DFT results

[HSE] GaInAg2S4 (space group I-4): lattice thermal conductivity in its best direction at 300 K by the Boltzmann equation in HSE06 = 1.42 W/(m K)
[HSE] VScO4 (space group Cmcm), temperature: 300, grain: 20: lattice thermal conductivity in its best direction at 300 K by the Boltzmann equation in HSE06 = 12.83 W/(m K), mean lattice thermal conductivity with one isotope of each element at 300 K by the Boltzmann equation in HSE06 = 10.29 W/(m K), share of the heat-carrying phonons' scattering that is by four-phonon collisions at 300 K by the Boltzmann equation in HSE06 = 7.0 %, free path beyond which half of the heat is carried at 300 K by the Boltzmann equation in HSE06 = 32.5 nm, lattice thermal conductivity along a at 300 K by the Boltzmann equation in HSE06 = 12.83 W/(m K), lattice thermal conductivity along b at 300 K by the Boltzmann equation in HSE06 = 7.71 W/(m K)
[HSE] ullmannite-type IrSbSe: lattice thermal conductivity in its best direction at 300 K by the Boltzmann equation in HSE06 = 21.21 W/(m K)
[HSE] In2GeSe (space group I-42d), temperature: 300: lattice thermal conductivity in its best direction at 300 K by the Boltzmann equation in HSE06 = 5.89 W/(m K), mean lattice thermal conductivity with one isotope of each element at 300 K by the Boltzmann equation in HSE06 = 5.85 W/(m K), share of the heat-carrying phonons' scattering that is by four-phonon collisions at 300 K by the Boltzmann equation in HSE06 = 15.5 %, free path beyond which half of the heat is carried at 300 K by the Boltzmann equation in HSE06 = 110.5 nm, lattice thermal conductivity along a at 300 K by the Boltzmann equation in HSE06 = 5.89 W/(m K), lattice thermal conductivity along b at 300 K by the Boltzmann equation in HSE06 = 5.89 W/(m K)